crystal; symmetry; method; incompressibility [GPa]
Ba2PdAl2Si3S12; I4/mcm; DFT-r2SCAN; 26
Cr₅Se₈; C2/m; DFT-r2SCAN; 42
Ti₂Au₂AgLiO₆; C2; DFT-r2SCAN; 131
SnCaS₂; R-3m; r²SCAN+rVV10; 62
PbYO; P4/nmm; DFT-r2SCAN; 73
AlZn₂CuNb₂; Cmcm; DFT-r2SCAN; 163
Cu₄Bi₄O₄S₅; P2/m; r²SCAN+rVV10; 78
Al₉Rh₂Cs; P6/mmm; DFT-r2SCAN; 78
Ga₂MgTe₂Se₂; C2; r²SCAN+rVV10; 36
RbSrGaP₂O₈; C222; DFT-r2SCAN; 35
Ta₂Hf₂Sr₃N₈; C2/m; DFT-r2SCAN; 166
Mo3(P2O7)2; P1; r²SCAN+U; 65
Sr₂BaGe₄Se; I4/mcm; r²SCAN+rVV10; 41
PdFe₈Ba₇As₁₆O₄₄; Pm; r²SCAN+U; 64
TiAl₆NiO₁₂; P-1; DFT-r2SCAN; 243
Pd₄CsTe₂; Cmmm; DFT-r2SCAN; 38